Computed values

When ScRhIrSi2 (space group I-4m2) is calculated with r²SCAN, the Sc 3d electron count per atom (filled states) is 1.8, the centroid of the occupied Sc 3d PDOS (EF = 0) is -2.33 eV, the Rh 4d electron count per atom (filled states) is 8.4, the centroid of the occupied Rh 4d PDOS (EF = 0) is -3.59 eV, the Ir 5d electron count per atom (filled states) is 8.1 and the centroid of the occupied Ir 5d PDOS (EF = 0) is -3.83 eV.
We ran r²SCAN on ZrCrRuAl (space group F-43m) and found that its Zr 4d electron count per atom (filled states) is 3.1, its occupied Zr 4d band centre relative to the VBM is -2.46 eV, its Cr 3d electron count per atom (filled states) is 5.0, its occupied Cr 3d band centre relative to the VBM is -2.36 eV, its Ru 4d electron count per atom (filled states) is 7.4 and its occupied Ru 4d band centre relative to the VBM is -2.37 eV.
We ran r²SCAN+rVV10 on BaSrOTe (space group P4/nmm) and found that its Te 5p electron count per atom (filled states) is 5.3 and its occupied Te 5p band centre relative to the VBM is -0.98 eV.
When HfAu4 (space group I4/m) is calculated with r²SCAN, the Hf 5d electron count per atom (filled states) is 3.2, the centroid of the occupied Hf 5d PDOS (EF = 0) is -3.84 eV, the Au 5d electron count per atom (filled states) is 9.6 and the centroid of the occupied Au 5d PDOS (EF = 0) is -5.52 eV.
We ran r²SCAN on Mg2Al3MoS8 (space group R-3m) and found that its Al 3p electron count per atom (filled states) is 1.7, its Mo 4d electron count per atom (filled states) is 4.8, its occupied Mo 4d band centre relative to the VBM is -1.93 eV, its S 3p electron count per atom (filled states) is 4.9 and its occupied S 3p band centre relative to the VBM is -2.86 eV.
We ran r²SCAN on type-I clathrate tin and found that its Sn 5s electron count per atom (filled states) is 1.4, its occupied Sn 5s band centre relative to the VBM is -7.03 eV, its Sn 5p electron count per atom (filled states) is 2.6 and its occupied Sn 5p band centre relative to the VBM is -2.17 eV.
When RbCuFe(PO4)2 (space group P2_1/c) is calculated with r²SCAN+U, the Rb 4p electron count per atom (filled states) is 6.0, the occupied Rb 4p band centre relative to the VBM is -8.48 eV, the Cu 3d electron count per atom (filled states) is 9.2, the occupied Cu 3d band centre relative to the VBM is -3.09 eV, the Fe 3d electron count per atom (filled states) is 5.6 and the occupied Fe 3d band centre relative to the VBM is -5.78 eV.
We ran r²SCAN on CsUO2(SeO3)Cl (space group P2_1/c) and found that its Cs 5p electron count per atom (filled states) is 6.0, its occupied Cs 5p band centre relative to the VBM is -5.79 eV, its U 6d electron count per atom (filled states) is 1.7, its occupied U 6d band centre relative to the VBM is -3.15 eV, its U 5f electron count per atom (filled states) is 2.6 and its occupied U 5f band centre relative to the VBM is -1.70 eV.
When Ti5Ru6Sb (space group Immm) is calculated with r²SCAN, the Sb 5p electron count per atom (filled states) is 3.3 and the centroid of the occupied Sb 5p PDOS (EF = 0) is -5.76 eV.
We ran r²SCAN on CoRh2Ir9 (space group P4/mmm) and found that its Co 3d electron count per atom (filled states) is 7.6, its centroid of the occupied Co 3d PDOS (EF = 0) is -2.88 eV, its Rh 4d electron count per atom (filled states) is 8.1, its centroid of the occupied Rh 4d PDOS (EF = 0) is -3.63 eV, its Ir 5d electron count per atom (filled states) is 7.8 and its centroid of the occupied Ir 5d PDOS (EF = 0) is -3.79 eV.
We ran r²SCAN+rVV10 on AgPbOBr (space group P4/nmm) and found that its Ag 4d electron count per atom (filled states) is 9.9, its occupied Ag 4d band centre relative to the VBM is -3.67 eV, its Pb 6s electron count per atom (filled states) is 1.7, its occupied Pb 6s band centre relative to the VBM is -5.89 eV, its Pb 6p electron count per atom (filled states) is 1.2 and its occupied Pb 6p band centre relative to the VBM is -2.23 eV.
When TiMoGe (space group Pnma) is calculated with r²SCAN, the Ge 4p electron count per atom (filled states) is 3.0 and the centroid of the occupied Ge 4p PDOS (EF = 0) is -3.78 eV.